crystal	space group	functional	computed band gap Eg [eV]
AlSnF5	P2/c	r²SCAN	4.12
ordered Mg0.875Zn0.125O	P4/mmm	DD-r²SCANH with spin-orbit coupling	6.66